DFT results

According to DFT-LDA, LaSc3As4Te4 [Pm, no. 6] (remark: doubtful: it includes the strain energy of another functional's geometry) has a formation energy per atom of -1.1 eV per atom.
According to HSE06 hybrid DFT, NbW2Al [I4_1/amd, no. 141] (remark: doubtful: it includes the strain energy of another functional's geometry) has a ΔE relative to the I4/mmm configuration of -20.57 meV/atom.
According to DFT-LDA, ordered ZnSn0.5Si0.5P2 [I-4, no. 82] has a formation energy per atom of -0.2 eV per atom.
At the r2SCAN+D3(BJ) level, C7H4Cl2O [P2_1, no. 4] shows a formation energy per atom of -0.2 eV per atom.
According to r2SCAN meta-GGA, CoNi3Cu2 [P-3m1, no. 164] has a stiffness matrix element C13 of 111.0 GPa, a stiffness matrix element C33 of 349.5 GPa, a stiffness matrix element C44 of 68.06 GPa, a maximum site-projected spin moment of 2.059 μ_B, a Poisson's ratio ν_H in the Hill approximation of 0.314 and a longitudinal wave speed c_L in a polycrystal of 5.781 km s⁻¹.
According to PET-OMAD-S+D3(BJ) (machine-learned potential), hafnium disulfide [P-6m2, no. 187] has a mean atomic volume of 21 A^3/atom.
According to DFT (PBEsol), VFeCo6 [P-6m2] (remark: doubtful) has a polycrystalline transverse sound velocity of 3.536 km s⁻¹ and a Debye temperature Θ_D from the average sound velocity of 531.1 K.
At the DFT-LDA level, ordered Al0.5Ga0.5Te [Cm, no. 8] (-3% biaxial strain in the (001) plane) (remark: doubtful) shows an electron effective mass of 0.26 mₑ.
According to HSE06 hybrid DFT, Ta3TiV2Pt2 [I4mm, no. 107] has an electronic density of states near the Fermi level (within about 0.2 eV) of 0.647 states/eV per atom.
At the PET-OMat-S (machine-learned potential) level, SrNi2P2 [I4/mmm, no. 139] shows a formation energy per atom of -0.8 eV per atom.
At the r2SCAN meta-GGA level, Ti7Mo6 [R-3m, no. 166] shows an electronic density of states near the Fermi level (within about 0.4 eV) of 1.012 states/eV per atom.
According to DFT (PBEsol), Nb3PdO8 [Cm] has a lowest ω_opt(Γ) (< 0 if imaginary) of 22.85 1/cm.